{"compound": "Pt4Cu5Al", "space_group": "#2", "method": "PBEsol", "lowest optical phonon at the zone centre (negative if imaginary) [cm⁻¹]": 72.32}
{"compound": "TaTi2O6", "space_group": "#136", "system": "F substituting for O (site 1 of 2), on 1 of 24 sublattice sites", "method": "PBEsol", "density of states within about 0.4 eV of the Fermi level [states/eV per atom]": 0.512, "spin polarisation near the Fermi level [%]": 41.15, "net spin moment of the cell [μB]": 4.424, "largest spin moment on one atom [μB]": 0.400}
{"compound": "Ti2W(110) slab", "space_group": "#139", "system": "d_slab = 6.8 Å", "method": "r2SCAN+SOC", "calculated band gap [eV]": 0.00}
{"compound": "chalcopyrite zinc tin arsenide", "system": "Rh substituting for Zn, on 1 of 8 sublattice sites", "method": "r²SCAN", "remark": "doubtful", "substitution energy [eV]": 1.12}
{"compound": "Hf2FePtSb2", "space_group": "#122", "method": "PET-OMat-S (machine-learned potential)", "elastic constant C44 [GPa]": 68.53, "Poisson's ratio (Hill average)": 0.284, "longitudinal speed of sound in a polycrystal [km/s]": 4.444, "transverse speed of sound in a polycrystal [km/s]": 2.442, "elastic Debye temperature [K]": 297.9}
{"compound": "Pb3TeO4I2", "space_group": "#38", "method": "r²SCAN", "remark": "doubtful", "hole mass (harmonic mean over directions) [m_e]": 0.839}
{"compound": "Hf12Co3Pt", "space_group": "#202", "method": "BEEF-vdW", "density of states within about 0.4 eV of the Fermi level [states/eV per atom]": 1.299}
{"compound": "In6P5As", "space_group": "#5", "system": "neutral vacant In site (site 1 of 3), 36-atom simulation cell, with respect to the elemental phases", "method": "LDA", "remark": "doubtful", "formation energy [eV]": 4.07}
{"compound": "PtNi3Al4", "space_group": "#139", "system": "neutral vacant Pt site, 32-atom host supercell", "method": "PBEsol", "density of states within about 0.4 eV of the Fermi level [states/eV per atom]": 0.435}
{"compound": "CaYPd5Ge2", "space_group": "#123", "method": "HISS", "density of states within about 0.4 eV of the Fermi level [states/eV per atom]": 0.367}
{"compound": "MgAs4", "space_group": "#14", "method": "evGW0@r2SCAN", "calculated band gap [eV]": 0.75}
{"compound": "Ca4Mg3H14", "space_group": "#157", "system": "neutral Mg-on-Ca antisite defect (site 2 of 2), 63-atom simulation cell, with respect to the elemental phases", "method": "MACE-MPA-0 (machine-learned potential)", "formation energy [eV]": 1.65}